Calculated properties

At the DFT (PBEsol) level, BaSrZr2O6 in P4/mmm shows an energy per atom referenced to the Pmm2 structure of 1.06 meV per atom.

According to revPBE, Ta2O5 in I4/mmm (remark: doubtful: it includes the strain energy of another functional's geometry) has an energy per atom referenced to the Pmm2 structure of 29.16 meV per atom.